Computed values

Ga5CoY [P4/mmm]
functional: RPBE
remark: +0.43 eV on another face
RPBE adsorption energy difference ΔE_H − ΔE_OH: 0.99 eV

TaHf5Ge4 [P4/m], slab: large
functional: RPBE
remark: +1.54 eV on another face
RPBE adsorption energy difference ΔE_H − ΔE_OH: 0.95 eV